1. V adatom on a free-standing 1H-WS2 monolayer with a nearest-neighbour S divacancy in the top layer: r²SCAN+rVV10 (remark: not checked against measurements) ΔE‡ for downward passage through the sheet, relative to the landing site on the upper face 3.25 eV, penetration barrier from below, relative to the landing site 1.61 eV